DFT results

crystal & symmetry & system & method & remark & result \\
\hline
elemental silicon-I & - & S_Si-Sb_Si pair, net spin moment: 0 μB for charge +1, 1 μB for charge 0 & HISS & it has rearranged away from the named sites; depends on the cell's size; such values missed their lab check & full width at half maximum of the emission band at 0 K for hole capture at charge 0 0.07 eV \\
alpha-Al2O3 & R-3c & interstitial Pt, net spin 0 μB at charge +4 and 1 μB at charge +3 & HSE06 & the same atoms are lower as another defect; an unsure charge correction; such values missed their lab check & PL band width W(0 K) for electron capture by the +4 state 0.88 eV \\
rutile (titanium(IV) oxide) & - & Ta_Ti center, net spin moment: 0 μB for charge +1, 1 μB for charge 0 & HSE06 & depends on the cell's size; the host also self-traps holes; such values missed their lab check & full width at half maximum of the emission band at 0 K for hole capture at charge 0 0.55 eV \\
hafnium dioxide & No. 29 & N_O center, O site, CN = 4 (Hf), d_avg = 2.18 Å, M = 0 μB (q = +5), 1 μB (q = +4), metastable at q = +5 & DD-r2SCAN & it has rearranged away from the named sites; a lower electronic state was found; one charge is never the lowest (negative U); an unsure charge correction; a lower structure may be missing; such values missed their lab check & PL band width W(0 K) for electron capture by the +5 state 0.58 eV \\
4H-SiC & P63mc & N on C's site next to interstitial N, on the quasi-cubic site of C, net spin 1 μB at charge +1 and 0 μB at charge 0, in a metastable form at charge 0 & DD-r2SCAN & it has rearranged away from the named sites; such values missed their lab check & PL band width W(0 K) for electron capture by the +1 state 0.34 eV \\
β-trisilicon tetranitride & - & Ge_Si-H_i pair, spin state with total moment 1 μB for defect charge -2 and 0 μB for defect charge -3, metastable form of the defect at charge -3 & DD-r2SCAN & it has rearranged away from the named sites; one charge is never the lowest (negative U); the pair isn't bound at some charges; such values missed their lab check & full width at half maximum of the emission band at 0 K for hole capture at charge -3 0.61 eV \\
monoclinic zirconium oxide & No. 14 & Tc_Zr center, spin state with total moment 2 μB for defect charge -3 and 1 μB for defect charge -4, metastable form of the defect at charge -4 & HISS & one charge is never the lowest (negative U); the spin is unsure; a lower electronic state was found; one charge would lose its carrier to a band; the host also self-traps holes; such values missed their lab check & full width at half maximum of the emission band at 0 K for hole capture at charge -4 0.50 eV \\
beta-Ga2O3 & C2/m & C on O's site next to a vacancy of O, on the O site with 3 Ga neighbours at a mean 1.91 Å and the O site with 4 Ga neighbours at a mean 2.01 Å, net spin 1 μB at charge -1 and 0 μB at charge -2, in a metastable form at charge -2 & r2SCAN & one charge is never the lowest (negative U); the host also self-traps holes; such values missed their lab check & full width at half maximum of the emission band at 0 K for hole capture at charge -2 0.46 eV \\
zinc-blende SiGe & - & C_Si-H_i pair, ordered-alloy cell, N↑ − N↓ equivalent to 0 μB with defect charge +1 and 1 μB with defect charge 0 & HSE06 & the same atoms are lower as another defect; such values missed their lab check & PL band width W(0 K) for electron capture by the +1 state 0.08 eV \\
2H-aluminium nitride & - & Ge_Al-V_N pair, net spin moment: 0 μB for charge +2, 1 μB for charge +1 & HSE06 & such values missed their lab check & PL band width W(0 K) for electron capture by the +2 state 0.50 eV; full width at half maximum of the emission band at 0 K for hole capture at charge +1 0.49 eV \\